DFT results

formula; space group; system; experiment; theory; result
MoTaW₂; P4/mmm, tetragonal; on the lattice of TiTaW2; -; PBE+rVV10L; "density of states within about 0.2 eV of the Fermi energy 0.383 states/eV per atom; mean magnitude of the group velocity on the Fermi surface 7.619 10⁵ m/s"
NaAlSi; P4/nmm, tetragonal; +1% biaxial strain in the (001) plane; -; DFT (PBE); density of states within about 0.2 eV of the Fermi energy 0.135 states/eV per atom
alpha′-Ag3In; Pm-3m; -1.5% biaxial strain in the (001) plane; -; PBEsol+D3(BJ); "density of states within about 0.2 eV of the Fermi energy 0.275 states/eV per atom; mean magnitude of the group velocity on the Fermi surface 12.24 10⁵ m/s"
Nb₂RuCu; I4/mmm, tetragonal; -; -; DFT (PBE); "density of states within about 0.2 eV of the Fermi energy 0.802 states/eV per atom; mean magnitude of the group velocity on the Fermi surface 4.270 10⁵ m/s"
Nb₃CN₂; I4/mmm, tetragonal; -; -; WC; density of states within about 0.2 eV of the Fermi energy 0.444 states/eV per atom
CaGe2; I4/mmm; -; -; rev-vdW-DF2; "density of states within about 0.2 eV of the Fermi energy 0.506 states/eV per atom; mean magnitude of the group velocity on the Fermi surface 5.718 10⁵ m/s"
TaMo; P4/nmm, tetragonal; on the lattice of WMo; -; DFT-LDA; "density of states within about 0.2 eV of the Fermi energy 0.542 states/eV per atom; mean magnitude of the group velocity on the Fermi surface 7.881 10⁵ m/s"
fluorite-type lutetium dihydride; Fm3̄m, cubic; +1.5% biaxial strain in the (001) plane; -; DFT (PBEsol); "density of states within about 0.2 eV of the Fermi energy 0.194 states/eV per atom; mean magnitude of the group velocity on the Fermi surface 7.147 10⁵ m/s; direction-averaged Drude plasma frequency 5.088 eV; in-plane Drude plasma frequency 5.111 eV; ω_p ∥ c 5.043 eV; direction-averaged ρλ 13.89 10⁻¹⁶ Ω m²"
Ga₃N₂As; P3m1, trigonal; -; -; DFT (PBE); density of states within about 0.2 eV of the Fermi energy 0.127 states/eV per atom
CsCl-type RhIn; Pm3̄m, cubic; -; -; WC; "density of states within about 0.2 eV of the Fermi energy 0.626 states/eV per atom; mean magnitude of the group velocity on the Fermi surface 3.956 10⁵ m/s"
TiAlN; I4̄m2, tetragonal; -; -; DFT (PBEsol); "density of states within about 0.2 eV of the Fermi energy 0.669 states/eV per atom; C11 192.0 GPa; C12 191.9 GPa; C13 129.2 GPa; C33 248.0 GPa; C44 17.12 GPa"
YNi₂P₂; I4/mmm, tetragonal; -; -; DFT (r2SCAN); "density of states within about 0.2 eV of the Fermi energy 0.292 states/eV per atom; direction-averaged Drude plasma frequency 4.210 eV; in-plane Drude plasma frequency 4.026 eV; ω_p ∥ c 4.556 eV; direction-averaged ρλ 15.32 10⁻¹⁶ Ω m²; in-plane ρλ product 17.09 10⁻¹⁶ Ω m²"
Heusler ZrPd₂Al; Fm3̄m, cubic; -; -; DFT (PBEsol); "density of states within about 0.2 eV of the Fermi energy 0.671 states/eV per atom; mean magnitude of the group velocity on the Fermi surface 4.075 10⁵ m/s"
ZrHfC₂; P4/mmm, tetragonal; on the lattice of ZrTaC2; -; DFT (r2SCAN); "density of states within about 0.2 eV of the Fermi energy 0.118 states/eV per atom; Voigt–Reuss–Hill shear modulus 210.1 GPa; Young's modulus E in the Hill approximation 512.5 GPa; C11 565.5 GPa; C12 198.2 GPa; C13 138.1 GPa"
CuIr; P6̄m2, hexagonal; -; -; SCAN; density of states within about 0.2 eV of the Fermi energy 1.099 states/eV per atom
TiW₃; Cmmm, orthorhombic; -; -; DFT (r2SCAN); "density of states within about 0.2 eV of the Fermi energy 0.704 states/eV per atom; mean magnitude of the group velocity on the Fermi surface 4.911 10⁵ m/s; direction-averaged Drude plasma frequency 6.305 eV; direction-averaged ρλ 8.249 10⁻¹⁶ Ω m²"
C54-titanium disilicide; -; -; -; DFT (PBE); density of states within about 0.2 eV of the Fermi energy 0.373 states/eV per atom
NbRh3; Pm-3m; -; -; DFT (r2SCAN); "density of states within about 0.2 eV of the Fermi energy 0.526 states/eV per atom; mean magnitude of the group velocity on the Fermi surface 5.549 10⁵ m/s; Voigt–Reuss–Hill shear modulus 157.9 GPa; Young's modulus E in the Hill approximation 397.3 GPa; C11 430.4 GPa; C12 195.7 GPa"
In₃BSb₄; P4̄3m, cubic; -; -; DFT-LDA; density of states within about 0.2 eV of the Fermi energy 0.080 states/eV per atom
IrCuAl; P3m1; -; -; DFT (PBEsol); "density of states within about 0.2 eV of the Fermi energy 0.434 states/eV per atom; mean magnitude of the group velocity on the Fermi surface 5.558 10⁵ m/s; Voigt–Reuss–Hill shear modulus 83.23 GPa; Young's modulus E in the Hill approximation 218.7 GPa; C11 332.0 GPa; C12 132.6 GPa"
tetragonal titanium dihydride; -; +3.38% shear strain between [001] and [110]; -; DFT (PBE); "density of states within about 0.2 eV of the Fermi energy 0.357 states/eV per atom; mean magnitude of the group velocity on the Fermi surface 2.534 10⁵ m/s"
osmium diboride; P6₃/mmc, hexagonal; -; -; DFT (PBE); density of states within about 0.2 eV of the Fermi energy 0.342 states/eV per atom
TaIrRh₂; P4/mmm, tetragonal; -; -; DFT (PBE); "density of states within about 0.2 eV of the Fermi energy 0.475 states/eV per atom; mean magnitude of the group velocity on the Fermi surface 5.472 10⁵ m/s"
AlBNSb; R3m; -; -; DFT-LDA; "density of states within about 0.2 eV of the Fermi energy 0.155 states/eV per atom; mean magnitude of the group velocity on the Fermi surface 5.349 10⁵ m/s; Voigt–Reuss–Hill shear modulus 60.03 GPa; Young's modulus E in the Hill approximation 154.5 GPa; C11 226.1 GPa; C12 66.79 GPa"
B19 MoIr; Pmma; -; -; DFT (r2SCAN); "density of states within about 0.2 eV of the Fermi energy 0.654 states/eV per atom; mean magnitude of the group velocity on the Fermi surface 5.912 10⁵ m/s; direction-averaged Drude plasma frequency 6.990 eV; direction-averaged ρλ 6.790 10⁻¹⁶ Ω m²"
TiMoCu₂; P6̄m2, hexagonal; on the lattice of TiTaCu2; -; DFT (PBEsol); "density of states within about 0.2 eV of the Fermi energy 1.048 states/eV per atom; direction-averaged Drude plasma frequency 4.710 eV; in-plane Drude plasma frequency 4.871 eV; ω_p ∥ c 4.373 eV; direction-averaged ρλ 8.393 10⁻¹⁶ Ω m²; in-plane ρλ product 7.828 10⁻¹⁶ Ω m²"
HfNbSi₂; R3̄m, rhombohedral; -; -; DFT (PBE); "density of states within about 0.2 eV of the Fermi energy 0.575 states/eV per atom; mean magnitude of the group velocity on the Fermi surface 3.922 10⁵ m/s"
RuRh; P-3m1; -; -; DFT (r2SCAN); "density of states within about 0.2 eV of the Fermi energy 0.978 states/eV per atom; mean magnitude of the group velocity on the Fermi surface 4.750 10⁵ m/s; direction-averaged Drude plasma frequency 7.608 eV; in-plane Drude plasma frequency 8.102 eV; ω_p ∥ c 6.508 eV; direction-averaged ρλ 4.937 10⁻¹⁶ Ω m²"
CsCl-type cobalt monoaluminide; -; -2% uniaxial strain along [001]; -; DFT (r2SCAN); "density of states within about 0.2 eV of the Fermi energy 0.358 states/eV per atom; direction-averaged Drude plasma frequency 3.839 eV; in-plane Drude plasma frequency 3.872 eV; ω_p ∥ c 3.773 eV; direction-averaged ρλ 19.24 10⁻¹⁶ Ω m²; in-plane ρλ product 18.26 10⁻¹⁶ Ω m²"
inverse perovskite La₃InN; -; -; -; DFT (PBEsol); "density of states within about 0.2 eV of the Fermi energy 0.523 states/eV per atom; direction-averaged Drude plasma frequency 3.574 eV; direction-averaged ρλ 19.31 10⁻¹⁶ Ω m²"
CaF2-type cobalt disilicide; -; -3% uniaxial strain along [001], other dimensions held; unstrained CoSi2 (Fm-3m): plasma energy = 5.8 eV (optical); DFT (r2SCAN); "density of states within about 0.2 eV of the Fermi energy 0.311 states/eV per atom; mean magnitude of the group velocity on the Fermi surface 7.978 10⁵ m/s; direction-averaged Drude plasma frequency 6.686 eV; in-plane Drude plasma frequency 6.757 eV; ω_p ∥ c 6.542 eV; direction-averaged ρλ 9.140 10⁻¹⁶ Ω m²"
TaMo₂Pt; P4₂/mmc, tetragonal; -; -; DFT (PBEsol); "density of states within about 0.2 eV of the Fermi energy 1.128 states/eV per atom; Voigt–Reuss–Hill shear modulus 98.17 GPa; Young's modulus E in the Hill approximation 262.8 GPa; C11 519.4 GPa; C12 161.5 GPa; C13 149.9 GPa"